Computed values

## zincblende zinc sulphide, Ag-on-Zn substitution (Ag_{Zn})
DD-RSH-CAM results
remark: a charge may not be stable; a lower state may be missing; a further charge may be stable; this method missed its lab check
highest stable defect charge state: 1 e
minimum stable charge q_min: -1 e